crystal  method  remark  valence-band edge of BiI$_3$ above that of BiITe [eV]
BiITe/BiI$_3$ heterobilayer  r2SCAN+rVV10 with HSE06 band edges  this method failed a lab check: barrier for holes  -1.019